Computed values

compound & symmetry & case & method & remark & ionization potential (IP) [eV] \\
\hline
InGa3S4 & P21/m & (20-1) surface & r2SCAN+rVV10 & - & 5.62 \\
Tb$_4$FeCr$_3$O$_{12}$ & P2$_1$/c & (41$\bar{1}$) facet & r2SCAN+rVV10 & 4f levels left out & 5.16 \\